DFT results

[r2SCAN meta-GGA] an O vacancy near the interface of amorphous HfO2 on amorphous In3GaZn2O8, 1.7 Å into the amorphous In3GaZn2O8 from interface 1, at a site bonded to 1 Ga + 2 In + 1 Zn (remark: one site in one model; shallow levels aren't counted; a nearby site is lower; a lower state of another sort isn't counted; a lower structure may be missing): most stable defect charge state with the Fermi energy at the amorphous In3GaZn2O8 valence-band edge = 2 e, thermodynamically stable charge state for E_F at the a-In3GaZn2O8 CBM = 0.00 e
[HSE06 hybrid DFT] an O vacancy near the interface of amorphous Al2O3 on amorphous In3GaZn2O8, 2.6 Å into the amorphous In3GaZn2O8 from interface 1 (remark: one site in one model; shallow levels aren't counted; the defect moves or rebonds away from this site; a lower structure may be missing): most stable defect charge state with the Fermi energy at the amorphous In3GaZn2O8 valence-band edge = 2 e, thermodynamically stable charge state for E_F at the a-In3GaZn2O8 CBM = 0.00 e